Simulation summary

Fr3Cs2HBr4 (C2/m)
functional: r2SCAN
mean distance from Fr to its 6 nearest neighbours: 3.653 Å
mean distance from Cs to its 6 nearest neighbours: 3.622 Å

Fr2Cs3HBr4 (Cm)
functional: r2SCAN
mean distance from Fr to its 6 nearest neighbours: 3.644 Å
mean distance from Cs to its 6 nearest neighbours: 3.614 Å